Calculated properties

| compound | case | functional | remark | result |
|---|---|---|---|---|
| amorphous InGaZnO$_4$ generated with a cooling rate of 270 K/ps | O atom (bonded to 2 In and 1 Zn; 3.66 Å from the defect) at an O vacancy holding one H (charge -1; as H on metal; the missing O was bonded to 2 In and 1 Ga; nearest metals Zn at 1.5 Å, In at 1.9 Å, Zn at 2.1 Å, Zn at 2.6 Å and Ga at 3.0 Å) | DFT (r2SCAN) | such values missed their lab check; a learned potential made the glass; metals trap two of the electrons, and in HSE06 such forms are almost never as stable as charge +1; includes a lasting rearrangement of the glass | quadrupole coupling C_Q of ¹⁷O 4.99 MHz; field-gradient asymmetry η 0.48 |
| amorphous In-Ga-Zn oxide (In:Ga:Zn = 2:1:1) | O atom (bonded to 1 In, 1 Ga and 1 Zn; 2.94 Å from the defect) at an O vacancy holding one H (charge -1; as H on metal; the missing O was bonded to 2 In and 2 Zn; nearest metals Zn at 1.5 Å, Zn at 2.1 Å, In at 2.5 Å, In at 2.5 Å and In at 2.9 Å) | HSE06 on r2SCAN geometries | such values missed their lab check; a learned potential made the glass; it may ionize in a larger cell; metals trap two of the electrons, and in HSE06 such forms are almost never as stable as charge +1; includes a lasting rearrangement of the glass | quadrupole coupling C_Q of ¹⁷O 5.46 MHz |
| a-InGaZnO (In:Ga:Zn = 3:1:1) | O atom (bonded to 2 In and 1 Ga at 1.90 to 2.15 Å), defect-free, quenched sample 2 | DFT (r2SCAN) | such values missed their lab check; a learned potential made the glass | quadrupole coupling C_Q of ¹⁷O 5.60 MHz; field-gradient asymmetry η 0.66 |
| a-InGaZnO (In:Ga:Zn = 3:2:1) | O atom (neighbours In at 2.16 Å (which has 5 O), In at 2.17 Å (6 O), In at 2.28 Å (4 O), In at 2.59 Å (5 O); 3.4 Å from the defect) at an O vacancy (charge 0; the missing O was bonded to 2 In and 2 Ga; nearest metals In at 2.1 Å, In at 2.1 Å, Ga at 2.1 Å, Ga at 2.4 Å and In at 3.5 Å) | HSE06 on r2SCAN geometries | such values missed their lab check; a learned potential made the glass | quadrupole coupling C_Q of ¹⁷O 4.05 MHz; field-gradient asymmetry η 0.33 |
| a-InGaZnO (In:Ga:Zn = 10:1:1) | O atom (bonded to 4 In at 2.16 to 2.29 Å), defect-free, quenched sample 2 | LAK on r2SCAN geometries | such values missed their lab check; a learned potential made the glass | quadrupole coupling C_Q of ¹⁷O -3.21 MHz |
| amorphous In-Ga-Zn oxide (In:Ga:Zn = 2:1:2) | O atom (bonded to 2 In and 1 Zn at 2.15 to 2.16 Å), defect-free, quenched sample 3 | DFT (r2SCAN) | such values missed their lab check; a learned potential made the glass | quadrupole coupling C_Q of ¹⁷O 2.96 MHz; field-gradient asymmetry η 0.24 |
| a-InGaZnO (In:Ga:Zn = 2:3:1) | O atom (bonded to 1 In and 2 Ga; 2.45 Å from the defect) at interstitial H (charge -1; as H on metal; nearest metals Ga at 1.6 Å, In at 2.2 Å, Ga at 3.0 Å, Zn at 3.0 Å and Ga at 3.3 Å) | DFT (r2SCAN) | such values missed their lab check; a learned potential made the glass; usually not the lowest form at this charge; includes a lasting rearrangement of the glass | quadrupole coupling C_Q of ¹⁷O 4.81 MHz; field-gradient asymmetry η 0.52 |
| a-InGaZnO (In:Ga:Zn = 1:1:2) | O atom (bonded to 2 In and 1 Ga; 3.79 Å from the defect) at interstitial H (charge -1; as a hydroxyl; nearest metals Zn at 2.4 Å, Zn at 2.4 Å, Zn at 2.5 Å, Ga at 2.8 Å and In at 3.0 Å) | HSE06 on r2SCAN geometries | such values missed their lab check; a learned potential made the glass; it may ionize in a larger cell; metals trap two of the electrons, and in HSE06 such forms are almost never as stable as charge +1 | quadrupole coupling C_Q of ¹⁷O 3.80 MHz |
| amorphous InGaO_x (In/Ga = 3/1) | O atom (bonded to 1 In and 2 Ga at 1.84 to 2.16 Å), defect-free, quenched sample 2 | HSE06 on r2SCAN geometries | such values missed their lab check; a learned potential made the glass | quadrupole coupling C_Q of ¹⁷O 5.52 MHz |
| a-InGaZnO (In:Ga:Zn = 1:2:1) | O atom (bonded to 2 In and 1 Ga; 3.21 Å from the defect) at interstitial H (charge -1; as a hydroxyl; nearest metals In at 2.6 Å, Ga at 2.6 Å, In at 2.6 Å, Ga at 2.9 Å and Ga at 3.3 Å) | HSE06 on r2SCAN geometries | such values missed their lab check; a learned potential made the glass; metals trap two of the electrons, and in HSE06 such forms are almost never as stable as charge +1; includes a lasting rearrangement of the glass | quadrupole coupling C_Q of ¹⁷O 5.26 MHz |
| amorphous In-Ga-Zn oxide (In:Ga:Zn = 4:2:3) | O atom (bonded to 2 In, 1 Ga and 1 Zn at 2.00 to 2.23 Å), defect-free, quenched sample 2 | LAK on r2SCAN geometries | such values missed their lab check; a learned potential made the glass; the sign means little, as η is near 1 | quadrupole coupling C_Q of ¹⁷O -2.06 MHz |
| a-InGaZnO (In:Ga:Zn = 3:1:2) | O atom (bonded to 1 In and 4 Zn at 2.04 to 2.45 Å), defect-free, quenched sample 4 | r2SCAN with semicore states | such values missed their lab check; a learned potential made the glass | quadrupole coupling C_Q of ¹⁷O -1.72 MHz |
| a-InGaZnO (In:Ga:Zn = 1:1:4) | O atom (bonded to 1 Ga and 3 Zn; 3.77 Å from the defect) at interstitial H (charge -1; as H on metal; nearest metals Zn at 1.7 Å, Zn at 1.8 Å, Zn at 2.2 Å, Zn at 2.7 Å and Zn at 2.9 Å) | LAK on r2SCAN geometries | such values missed their lab check; a learned potential made the glass; usually not the lowest form at this charge | quadrupole coupling C_Q of ¹⁷O -2.59 MHz |